Calculated properties

Crystal; Method; Remark; Result
gas-phase oxidative addition Ir(MeCp) + NH3 → IrH(MeCp)(NH2); PBE0-D3(BJ)//ωB97X-D3(BJ); "the same calculation in ωB97M-V missed its lab check on activation energies; strong spin-orbit coupling is left out"; 298 K activation enthalpy for the singlet channel measured from the separated-reactant asymptote -81.4 kJ/mol
gas-phase reaction SiH3(OiPr) → SiH4 + Me2CO; CCSD(T)//PBE0-D3(BJ); not checked against measurements; enthalpy of activation at 298 K (one step) 287.0 kJ/mol